At the r²SCAN+rVV10 level, the reaction Si-H* + MoOF4 → Si-(MoOF4·H)* on Si(100)-(2×1):H with one H per dimer atom (1.18 nm² cell) shows a H-Mo distance of the bond formed in the reaction, in the product geometry of 1.70 angstrom and an O-Si distance of the bond formed in the reaction, in the product geometry of 1.69 angstrom.